cobalt nickel copper silicide (CoNiCuSi) (F-43m)
functional: r2SCAN + SOC
Co orbital moment for magnetization along the c axis: 0.038 Bohr magnetons
Ni orbital moment for magnetization along the c axis: 0.004 Bohr magnetons
orbital magnetic moment of cobalt with spins along the a axis: 0.042 Bohr magnetons
orbital magnetic moment of nickel with spins along the a axis: 0.000 Bohr magnetons